Calculated properties

DFT-PBEsol gives Ni incorporated on the Cu sublattice in B2 PdCu (space group Pm-3m, #221) (1 in 16) a lattice constant a of 2.960 Å, a mean distance from the doped site to its 8 nearest neighbours of 2.549 Å and a change in volume per atom of -0.201 %.
DFT (r2SCAN) predicts that monoclinic LaLu5Al2O12 (space group Cm, #8) has a lattice constant a of 11.08 Å, a lattice constant b of 8.696 Å, a lattice constant c of 5.347 Å, a density of 8.117 g/cm³, a mean distance to the nearest neighbour of 1.977 Å and a β of the conventional cell of 90.47 °.
DFT-PBEsol gives orthorhombic In2AlN3 (space group Cmc2_1, #36) a lattice constant a of 10.19 Å, a lattice constant b of 5.864 Å, a lattice constant c of 5.447 Å, a density of 6.095 g/cm³, a mean distance to the nearest neighbour of 1.981 Å and a shortest distance between two atoms of 1.893 Å.
DFT-PBE gives Cd incorporated on the Li sublattice in trigonal LiNbO3 (1 in 8) a lattice constant a of 5.260 Å, a lattice constant c of 13.99 Å, a mean distance from the doped site to its 6 nearest neighbours of 2.354 Å and a change in volume per atom of 2.798 %.
DFT-PBEsol gives W incorporated on the Ta sublattice (site 2 of 2) in orthorhombic ScAlTa2O8 (space group Imm2, #44) (1 in 6) a lattice constant a of 6.583 Å, a lattice constant b of 6.592 Å, a lattice constant c of 6.109 Å, a mean distance from the doped site to its 6 nearest neighbours of 1.981 Å and a change in volume per atom of -0.426 %.
rev-vdW-DF2 gives WCrSe4 (space group P-6m2) a lattice constant a of 3.254 Å and a lattice constant c of 12.91 Å.
rev-vdW-DF2 predicts that GeBi2S2Te2 (space group R3m) has a lattice constant a of 4.159 Å, a lattice constant c of 39.75 Å, a density of 6.777 g/cm³, a mean distance to the nearest neighbour of 2.883 Å and a mean spacing of the layers of 13.25 Å.
DFT-PBEsol gives Hg incorporated on the Ti sublattice (site 2 of 2) in rhombohedral Ti4C3 (space group R-3m, #166) (1 in 16) a lattice constant a of 3.527 Å, a lattice constant c of 24.44 Å, a mean distance from the doped site to its 4 nearest neighbours of 2.383 Å and a change in volume per atom of 1.601 %.